Calculated properties

Compound & Symmetry & System & Method & Remark & Total magnetic moment per atom [μ_B/atom] \\
\hline
Ni$_{7}$Rh$_{2}$ & Fmmm & - & r²SCAN & - & 0.83 \\
AgMnF3 & Pm-3m & on the lattice of AgZnF3 & HSE06 & - & 1.00 \\
triiron boride & I$\bar{4}$2m & ε$_{biax}$ = -1.2% in the (100) plane & PBEsol & - & 1.26 \\
RbMgCrBr6 & P312 & - & PBEsol+U+SOC & - & 0.33 \\
Mn5S6 & P-31c & - & HSE06 & not the ground state & 1.70 \\
Mn$_{2}$CaP$_{2}$ & P$\bar{3}$m1 & - & N12 & - & 0.55 \\
Mn8FeCoZn2 & I4/mmm & - & PBEsol & not the ground state; doubtful & 0.31 \\
Nb3WFe2 & P4/mmm & spins alternating (110) planes & LDA & - & 0.00 \\
In$_{3}$CuCo$_{4}$ & P4/mmm & - & r2SCAN+rVV10 & - & 0.62 \\
gadolinium dicarbide & C2/m & - & PBEsol & - & 2.32 \\
Np$_{2}$S$_{5}$ & P4$_{2}$/nmc & - & PBEsol & doubtful: the k-mesh, or the interpolation on it, may be too coarse & 0.86 \\
LiIrNiGa & F-43m & on the lattice of MgIrNiGa & r²SCAN & - & 0.02 \\
AuPd$_{3}$Ti$_{4}$ & Pm & - & HSE06 & - & 0.45 \\
CoPt$_{12}$Re$_{3}$ & P4/mmm & - & r²SCAN & - & 0.49 \\
Al$_{2}$Cu$_{6}$CoRh$_{3}$ & Cm & - & HSE06 & - & 0.25 \\
SmSF & R$\bar{3}$m & - & r²SCAN & - & 1.67 \\